First-principles data

r2SCAN run on low-density amorphous InGaZnO4 (4.75 g/cm³), O atom (bonded to 2 In and 2 Zn; 2.98 Å from the defect) at an O vacancy holding two H (charge +2; as one H on metal and a hydroxyl; the missing O was bonded to 2 In, 1 Ga and 1 Zn; nearest metals Ga at 1.9 Å, In at 2.2 Å, In at 2.6 Å, Zn at 2.6 Å and Zn at 3.5 Å) (remark: such values missed their lab check; a learned potential made the glass) finished: C_Q (e²qQ/h) of ¹⁷O = -2.23 MHz, EFG tensor asymmetry = 0.56